{"formula": "bare InP(111)A(2×2) slab", "case": "neutral C atom on P's site, 1.80 nm² cell", "xc": "rev-vdW-DF2//r²SCAN+rVV10", "remark": "r2SCAN+rVV10 missed its lab check; a carrier lies partly on the slab's underside; its electronic state is in doubt", "E_seg (layer 6 → layer 2, fourfold site), negative if favorable [eV]": 0.13}